crystal, space group, theory, result
Mg3Ni3PtO8, R-3m, r2SCAN+U, maximum local spin magnetic moment μ_spin within a sphere 1.71 μB
Cu2As2O7, C2/m, r2SCAN+U, maximum local spin magnetic moment μ_spin within a sphere 0.74 μB
orthorhombic RbAuUTe3, Cmcm, r2SCAN+rVV10, maximum local spin magnetic moment μ_spin within a sphere 2.18 μB; min E(other magnetic orders) − min E(altermagnetic orders) -14 meV per magnetic atom
monoclinic CaLaCuGaO5, Cm, r2SCAN+U, maximum local spin magnetic moment μ_spin within a sphere 0.60 μB; average spin splitting within 1 eV below the valence band maximum 0.008 eV; splitting between spin-up and spin-down bands averaged over the bottom 1 eV of empty states 0.001 eV; min E(other magnetic orders) − min E(altermagnetic orders) 0.1 meV per magnetic atom
trigonal Ba3TiNb2O9, P-3m1, r2SCAN+U, maximum local spin magnetic moment μ_spin within a sphere 0.27 μB
trigonal Ta3MoMn8, P3m1, r²SCAN, maximum local spin magnetic moment μ_spin within a sphere 2.82 μB
orthorhombic CePdIn4, Cmcm, r²SCAN, maximum local spin magnetic moment μ_spin within a sphere 1.05 μB
monoclinic MnAl2Cl8, C2/c, r2SCAN+U+rVV10, maximum local spin magnetic moment μ_spin within a sphere 4.50 μB